Compound  Space group  Method  Remark  Magnetization M [μB/atom]
trigonal magnesium aluminum arsenide Mg3Al2As4  P-3m1, no. 164  r²SCAN+rVV10  -  0.00
tetragonal Be13C5N2  P4/mmm, no. 123  r²SCANh  -  0.00
cubic Zr3GeO8  P-43m, no. 215  DFT-r2SCAN  -  0.00
orthorhombic CuAl2PN4  Pmn21, no. 31  r²SCAN+rVV10  -  0.00
rhombohedral nickel gallium telluride Ni4Ga3Te  R3m, no. 160  DFT-r2SCAN  -  0.00
trigonal titanium cadmium boride Ti2Cd2B3  P-3m1, no. 164  r²SCAN+rVV10  -  0.00
trigonal tantalum tungsten molybdenum arsenide TaW10Mo3As  P3m1, no. 156  DFT-r2SCAN  -  0.00
tetragonal Bi2OS2  P4/nmm, no. 129  r²SCAN+rVV10  -  0.00
tetragonal Sr5MgP2F  I4/mcm, no. 140  DFT-r2SCAN  -  0.00
tetragonal Ni4Cu20Be22PbSn  P4mm, no. 99  DFT-r2SCAN  the magnetic order is undecided  0.00
hexagonal lanthanum magnesium boride LaMg34B70  P6/m, no. 175  DFT-r2SCAN  -  0.00
orthorhombic molybdic oxide (MoO3)  Pna21, no. 33  r²SCAN+U  -  0.00
rock salt yttrium mononitride  Fm-3m, no. 225  DFT-r2SCAN  -  0.00
Ba2PdTiO6  Fm-3m  r²SCAN+rVV10  -  0.00
hollandite BaTi6O12  I4/m, no. 87  r²SCAN+U  the magnetic order is undecided  0.11
orthorhombic dimolybdenum phosphide (Mo2P)  Pnma, no. 62  DFT-r2SCAN  -  0.00
trigonal Mg2Sb4SiBr8  P3m1, no. 156  r²SCAN+rVV10  -  0.00
monoclinic K6SrSi4O12  C2/m, no. 12  DFT-r2SCAN  -  0.00
rhombohedral BiIn2AsO6  R3, no. 146  HSEsol  -  0.00
tetragonal Ba5Sc2Sn2O11F2  I4/mmm, no. 139  DFT-r2SCAN  -  0.00
trigonal platinum bismuth antimonide Pt5Bi2Sb4  P-3m1, no. 164  r²SCAN+D4  -  0.00
CaH2  Fm-3m  DFT-r2SCAN  -  0.00
chalcopyrite-type BeSiP2  -  DFT-r2SCAN  -  0.00
orthorhombic ytterbium rhodium germanide YbRh3Ge2  Imma, no. 74  DFT-r2SCAN  -  0.00